| Crystal | Symmetry | System | experiment | Theory | Remark | Average electron effective mass [m₀] |
|---|---|---|---|---|---|---|
| InZnScO₄ | R3m, no. 160 | - | - | LDA+U | - | 0.27 |
| AlInCu₂O₄ | C2/m, no. 12 | - | - | PBEsol | - | 0.52 |
| BaCaTi2O6 | P4/mmm | -1% uniaxial strain along [001] | - | PW91 | - | 0.55 |
| HfSiO4 | I41/amd | - | - | PBE | doubtful | 3.28 |
| GaIn₂ScO₆ | R3, no. 146 | - | - | PBEsol | - | 0.28 |
| AlGa₅N₆ | R3, no. 146 | -0.5% uniaxial strain parallel to [0001] | - | PBEsol+D3(BJ) | - | 0.20 |
| ZrHfSi₂O₈ | I-4m2, no. 119 | - | - | PBE | doubtful | 2.09 |
| Bi2Te2Se | - | sheet, +1.6% biaxial strain in its plane | - | PBE | - | 0.09 |
| Cs4Au6S5 | P31m | +3% biaxial strain in the (0001) plane | - | PBEsol+D3(BJ) | doubtful: it relaxed to a cell whose proportions differ from the given one's by over 8% | 0.79 |
| Ag₃SbO₃ | R3c, no. 161 | - | - | PBE+D3 | doubtful | 1.30 |
| MoW₃Te₈ | P-6m2, no. 187 | under uniaxial strain of +2.4% in the [11-20] direction, other dimensions fixed | - | rev-vdW-DF2 | doubtful | 0.83 |
| CrInBr₃ | P2₁/c, no. 14 | - | - | PBEsol | doubtful: the gap is so narrow that the bands may be inverted | 1.03 |
| K2SnGeCl6 | Pm | +0.75% biaxial strain in the (100) plane | - | LDA | - | 0.83 |
| SnZnBeGeP₄ | I-4, no. 82 | +2.25% shear deformation between [001] and [110] | - | PBEsol | - | 0.47 |
| tetragonal rutile stannic oxide | - | - | electron mass = 0.3 m_e (density-of-states) | PBE | - | 0.17 |
| Hf2ZrTiO8 | Pmm2 | +1% biaxial strain in the (001) plane | - | PBEsol | - | 1.19 |
| NbRbN₂ | R-3m, no. 166 | - | - | PBE | - | 0.48 |
| Zn₃MgS₄ | Cm, no. 8 | - | - | PBE+D3(BJ) | - | 0.19 |
| M-yttrium niobate | - | +0.75% uniaxial strain parallel to [001] | - | PBEsol | doubtful | 1.34 |
| K3SbS4 | Cmc21 | +2% biaxial strain in the (001) plane, other dimensions held | - | PBE | - | 0.56 |
| NbInC₂ | P6₃mc, no. 186 | - | - | vdW-DF-C09 | doubtful | 0.62 |
| In3Se2S | - | sheet | - | r2SCAN | - | 0.22 |
| alpha-gallium orthophosphate | - | - | - | LDA | - | 0.49 |
| SnY₂SrO₆ | R32, no. 155 | - | - | PW91 | - | 0.43 |